O interstitial near the amorphous Al2O3/amorphous In3GaZn2O8 interface, 6.2 Å into the amorphous In3GaZn2O8 from interface 2, bonded to 1 In + 2 O at charge +2, bonded to 2 In + 1 Zn at charge -2 by HSE06 (remark: one site in one model; the glass itself may hold the carrier; the defect moves or rebonds away from this site; not converged with the cell's size; its depth differs with its charge; this method missed its lab check) => Fermi level above the amorphous In3GaZn2O8 VBM at which charge states 0 and -2 have equal formation energy 1.70 eV, (0/-2) charge transition level below the CBM of amorphous In3GaZn2O8 0.56 eV, Fermi level above the amorphous Al2O3 VBM at which charge states 0 and -2 have equal formation energy 2.17 eV, (0/-2) charge transition level below the CBM of amorphous Al2O3 3.27 eV
O interstitial near the amorphous HfO2/amorphous In3GaZn2O8 interface, 5.9 Å into the amorphous HfO2 from interface 1, bonded to 2 Hf + 1 O at charge +2, bonded to 3 Hf at charge -2 by r²SCAN (remark: one site in one model; a metastable level in HSE06; the glass itself may hold the carrier; includes a wider rearrangement of the stack; the defect moves or rebonds away from this site; not converged with the cell's size; its depth differs with its charge; the same calculation in HSE06 missed its lab check) => Fermi level above the amorphous In3GaZn2O8 VBM at which charge states -1 and -2 have equal formation energy 0.29 eV